When Au on the Al site in fluorite-type Al<sub>2</sub>Pt (1 in 16) is calculated with MGGAC, the density of states within about 0.4 eV of the Fermi level is 0.377 states/eV per atom.